Computed values

r2SCAN+rVV10 run on NaGaTe2 [Fdd2] finished: density = 4.62 g/cm³, cohesive energy = 2.98 eV/atom
r²SCAN run on CsKLa2Th2Ti2O12 (001) [Pmma] finished: surface energy = 0.1 J/m2
r2SCAN+rVV10 run on CsKPtTe2Se [P-1], (001) surface finished: semilocal ionisation energy = 3.38 eV, semilocal electron affinity = 2.40 eV
r2SCAN+rVV10 run on Rb3Ta3W13S32 [P-6] finished: density = 5.77 g/cm³, energy above competing phases = 3 meV/atom, cohesive energy = 5.67 eV/atom
r2SCAN+U run on Cu2Ti5O11 [P-1], spin-unpolarized finished: computed band gap = 1.3 eV
HSE run on Cu2ZnSnTeSe3 [Cm] finished: computed least direct gap = 0.53 eV, computed band gap with spin-orbit coupling = 0.44 eV
r²SCAN run on Ti11Mo10Al59 [P2/m] finished: density = 4.20 g/cm³, energy above competing phases = 22 meV/atom, cohesive energy = 4.38 eV/atom, states at Fermi level = 0.29 per eV per atom
r2SCAN (on a learned potential's structures, which DFT didn't relax again where its forces were small, with any size correction from that potential's own relaxations) run on Sm2O2(CO3) [C2/c], ion: Cu, by: interstitial, directions: 1 finished: migration barrier for interstitial Cu along the easiest path = 2.27 eV
HSEsol run on NaMg7Hg23BS32 [Cm] finished: energy of formation = -0.6 eV/atom
r²SCAN run on La2Sn2O7 [Fd-3m] finished: mean surface energy of the equilibrium shape = 1.24 J/m², share of the equilibrium shape on its main form of face = 100 %, flatness of the equilibrium shape = 1, elongation of the equilibrium shape = 1, sphericity of the equilibrium shape = 0.90, formation energy of a 5 nm particle = -2.670 eV per atom
GGA-PBEsol run on Mg3V4Ru8Ge [Pm-3m] finished: energy of formation = -0.2 eV/atom
r²SCAN run on Ti7Ta2O7N2 (010) [Amm2] finished: work function = 3.9 eV